Simulation summary

We ran DFT-PBEsol on Sb substituting for Si at the coincidence interface of tetragonal MoSi2(110) with β-Si3N4(0001) (one solute atom per 0.53 nm², matched at 3:1 surface cells, rotated by 29.9°, Si3N4 strained by 3.1% and 2.8%) (remark: not checked against measurements; an idealized interface, with no sites tried inside the Si3N4) and found that its lowest segregation energy, referenced to a substitutional site in bulk MoSi₂ (negative values favour segregation) is -1.47 eV.
We ran DFT (r2SCAN) on substitutional Cu on Si sites at the MoSi₂(110)/TiN(111) interface (tetragonal MoSi₂, Ti-terminated TiN) (substituting on the most open Si site, one solute atom per 0.71 nm², matched at 4:9 surface cells, rotated by 0.1°, TiN strained by 0.9% and 0.6%) (remark: not checked against measurements; an idealized interface, with no sites tried inside the TiN) and found that its ΔE_seg from a substitutional site in bulk MoSi₂ (negative = attractive) is -0.47 eV.
We ran DFT (r2SCAN) on Ni-for-Si substitution at the (112)[11̄0] symmetric tilt grain boundary in MoSi₂ with the C11b structure (substituting for Si on the boundary plane, one solute atom per 0.82 nm²) (remark: not checked against measurements; the solute relaxes over 1 Å off that site) and found that its ΔE_seg from a substitutional site in bulk MoSi₂ (negative = attractive) is -1.16 eV.
When Cl substituting for Mo at the coincidence interface of tetragonal MoSi2(110) with Si-terminated 3C-SiC(111) (one solute atom per 0.71 nm², matched at 4:9 surface cells, rotated by 0.1°, SiC strained by -2% and -2.3%) is calculated with RPBE (remark: not checked against measurements; an idealized interface, with no sites tried inside the SiC; the solute relaxes over 1 Å off that site), the lowest segregation energy, referenced to a substitutional site in bulk MoSi₂ (negative values favour segregation) is -3.75 eV.
When S on the Si site at the coincidence interface between tetragonal MoSi₂(110) and Ta-terminated TaN(0001) in the WC structure (substituting on the most compressed Si site, one solute atom per 0.71 nm², matched at 4:9 surface cells, rotated by 0.1°, TaN strained by 2.8% and 2.5%) is calculated with DFT (r2SCAN) (remark: not checked against measurements; an idealized interface, with no sites tried inside the TaN), the ΔE_seg from a substitutional site in bulk MoSi₂ (negative = attractive) is -0.19 eV.
When Mo substituting for Si at the coincidence interface of tetragonal MoSi2(110) with Ti(0001) (substituting on the most open Si site, one antisite atom per 0.71 nm², matched at 4:9 surface cells, rotated by 0.1°, Ti strained by 2.8% and 2.5%) is calculated with DFT (r2SCAN) (remark: not checked against measurements; an idealized interface, with no sites tried inside the Ti; an atom of the other material was displaced; the antisite atom relaxes over 1 Å off that site), the ΔE_seg from a substitutional site in bulk MoSi₂ (negative = attractive) is -2.68 eV.